First-principles data

Q: What does WC give for Ba2BeAs2 (Cmc2_1)?
A: The density of electronic states g(E) within roughly 0.4 eV on either side of the Fermi level is 0.163 states/eV per atom.

Task: estimate the GGA-PBEsol result for KIrTe2 (P-3m1).
Answer: calculated lowest direct band-gap energy E_dir 1.009 eV